{"formula": "4H-SiC(0001), with one H on each top Si atom, after adsorbing 6.1 O per nm²", "case": "0.98 nm² slab cell", "xc": "r2SCAN+rVV10", "remark": "a rebuilt layer, which a real surface needn't reach; on the hexagonally stacked one of this polytype's two terraces; this coverage is unstable against its neighbours, or a lower structure was missed", "average Bader charge of added O bonded to 2 Si, at least one of which lies more than 0.6 Å above it [e]": -1.70, "average bond distance r(O–Si) for added O located more than 0.6 Å below the topmost of its 2 bonded Si [Å]": 1.614}
{"formula": "the gas-phase dissociative electron attachment e⁻ + TaF4(NHMe) → TaF3(NHMe) + F⁻", "xc": "ωB97M-V//ωB97X-D3(BJ)", "remark": "not checked against measurements", "0 K thermochemical limit for the reaction [eV]": 2.92}
{"formula": "amorphous HfO2 with 6.7 OH per nm²", "case": "reaction MoCl5 → MoCl4* + Cl* at a full inhibitor layer of (dimethylamino)trimethylsilane (bound by SiMe3(NMe2) + H* → SiC3H9* + C2H7N; 2.5 per nm²), less one molecule per cell,, 1.19 nm² cell", "xc": "r2SCAN+rVV10", "remark": "not checked against measurements; one patch of a glass that a learned potential made", "E_TS relative to the separated reactants [eV]": -0.48, "barrier height measured from the adsorbed state [eV]": 1.76, "change in transition-state energy on inhibition, inhibited minus uninhibited, most favourable site on each surface [eV]": 2.10, "E(adsorbed products) − E(separated reactants) [eV]": -1.08}
{"formula": "regular Si-O bond near the interface of nitrided SiO2 on Si(001)", "case": "0.9 Å into the amorphous SiO2 from interface 1, total charge 0, reaction: among the atoms of Si-O + H2, a step that breaks H-H and forms Si-H and O-H", "xc": "HSE", "remark": "one path at one site in one model; a more direct path may be much lower; not checked against measurements", "forward energy barrier [eV]": 2.84, "barrier height for the reverse reaction [eV]": 0.55}